Formula & System & Theory & Remark & Energy difference ΔE relative to the perovskite structure [meV per formula unit] \\
\hline
hexagonal 4H-NdAlO₃ & under stress-free conditions & PBEsol & not checked against measurements; the 4H hexagonal cell's phonons weren't tested & 475.5 \\
4H hexagonal LaErO3 & stress-free & HSE06 on r²SCAN+rVV10 geometries & not checked against measurements; the 4H hexagonal cell is probably only metastable; the 4H hexagonal cell is partly reconstructed; the 4H hexagonal cell's phonons weren't tested & 386.1 \\
hexagonal 4H-LaYO₃ & under stress-free conditions & HSE06 on r²SCAN+rVV10 geometries & not checked against measurements; the 4H hexagonal cell is probably only metastable; the 4H hexagonal cell is partly reconstructed; the 4H hexagonal cell's phonons weren't tested & 396.0 \\
ilmenite-type NdScO3 & stress-free & PBEsol & not checked against measurements; the ilmenite-type cell's phonons weren't tested & 574.3 \\
CaTiO₃ with the ilmenite structure & under stress-free conditions & HSE06 on r²SCAN+rVV10 geometries & not checked against measurements; the ilmenite-type cell's phonons weren't tested & 175.0 \\
hexagonal 4H-AgTaO₃ & under stress-free conditions & HSE06 on r²SCAN+rVV10 geometries & not checked against measurements; the 4H hexagonal cell's phonons weren't tested & 328.7 \\
ilmenite-type CaGeO3 & stress-free & LDA & not checked against measurements; the ilmenite-type cell's phonons weren't tested & 123.9 \\
defect-pyrochlore PbSnO3 & stress-free & PBEsol & not checked against measurements; the defect-pyrochlore cell's phonons weren't tested & 254.2 \\
defect-pyrochlore RbTaO3 & stress-free & PBEsol & not checked against measurements; the defect-pyrochlore cell's phonons weren't tested & -44.9 \\
DyAlO₃ with the ilmenite structure & under stress-free conditions & LDA & not checked against measurements; the ilmenite-type cell's phonons weren't tested & 1034.7 \\
hexagonal 4H-LaScO₃ & under stress-free conditions & PBEsol & not checked against measurements; the 4H hexagonal cell's phonons weren't tested & 562.9 \\
ilmenite-type PbZrO3 & stress-free & HSE06 on r²SCAN+rVV10 geometries & not checked against measurements; the ilmenite-type cell's phonons weren't tested & 90.5 \\
TbScO₃ with the ilmenite structure & under stress-free conditions & HSE06 on r²SCAN+rVV10 geometries & not checked against measurements; the ilmenite-type cell's phonons weren't tested & 236.0 \\
CdSnO₃ with the ilmenite structure & under stress-free conditions & PBEsol & not checked against measurements; the ilmenite-type cell's phonons weren't tested & -81.8 \\